DFT results

Task: estimate the DFT (r2SCAN) result for monoclinic Zr2ZnAs in P2_1/m, monoclinic.
Answer: mean atoms-in-molecules (AIM) charge on Zr 1.34 e, mean atoms-in-molecules (AIM) charge on Zn -1.04 e and mean atoms-in-molecules (AIM) charge on As -1.63 e

Q: What does DFT (r2SCAN) give for orthorhombic Mn3Sn2 in Pnma, orthorhombic?
A: The B_0 is 70 GPa.

Task: estimate the r2SCAN+rVV10 result for monoclinic NiPSe4 in C2/m, monoclinic.
Answer: ⟨V_Bader⟩(Ni) 10.2 Å³, ⟨V_Bader⟩(P) 12.8 Å³ and ⟨V_Bader⟩(Se) 24.6 Å³

Q: What does DFT (r2SCAN) give for monoclinic Mg8PtGa2 in C2/m, monoclinic?
A: The mean atoms-in-molecules (AIM) charge on Mg is 1.44 e, the mean atoms-in-molecules (AIM) charge on Pt is -4.80 e and the mean atoms-in-molecules (AIM) charge on Ga is -3.37 e.